{"compound": "otherwise hydrogen-covered silicon(001)-2×1 with a top layer of germanium", "system": "band of the wag of BH2 bonded to two Ge (one mode per cell) at the reacting site after the step B2H6(g) → BH3* + BH3(g) (at the two atoms of one dimer (bare Ge and bare Ge)), 2.4 nm² cell", "method": "DFT-PBEsol", "remark": "not checked against measurements; the product may have lower forms", "out-of-plane IR intensity per cell [km/mol]": 0.7}